| compound | space group | system | method | remark | result |
|---|---|---|---|---|---|
| monoclinic Zn7Se2Te5 | Cm | Bi-on-Te substitution (site 1 of 5), substitution level 1/15 | PBEsol | - | calculated energy of the lowest unoccupied state relative to the highest occupied state 0.000 eV |
| rhombohedral ScGa3Al3N7 | R3m | Si-on-Ga substitution (site 1 of 3), 8.33% Si-doped | HSE06 | doubtful: the run may have ended in a false, metastable or unconverged electronic or spin state | calculated energy of the lowest unoccupied state relative to the highest occupied state 0.000 eV |
| Sr3AlO4H | I4/mcm | N substituting for O, 1 in 16 | HSE06 | - | calculated energy of the lowest unoccupied state relative to the highest occupied state 2.804 eV; cell spin magnetic moment 1 μ_B; largest single-site spin moment (m_max) 0.640 μ_B |
| orthorhombic Ca2Ga2O5 | Ima2 | Co-on-Ga substitution (4-fold site), 25% Co-doped | PBEsol | - | calculated energy of the lowest unoccupied state relative to the highest occupied state 0.407 eV |
| zinc-blende SiGe | F-43m | Au-on-Si substitution, 12.5% Au-doped | HSE06 | - | calculated energy of the lowest unoccupied state relative to the highest occupied state 0.000 eV |
| monoclinic Ni2VPO7 | Cm | neutral vanadium-on-Ni antisite, supercell size: 33 atoms | r²SCAN | - | calculated energy of the lowest unoccupied state relative to the highest occupied state 0.230 eV |
| O1-nickel dioxide | - | Zn-on-Ni substitution, 11.1% Zn-doped | RS-DDH | - | calculated energy of the lowest unoccupied state relative to the highest occupied state 0.868 eV; cell spin magnetic moment 2 μ_B; largest single-site spin moment (m_max) 0.310 μ_B |
| Ga2Al2P3Sb | P3m1 | Ge substituting for Al (next to 3 P and 1 Sb), 12.5% Ge | HSE06 | - | calculated energy of the lowest unoccupied state relative to the highest occupied state 0.000 eV |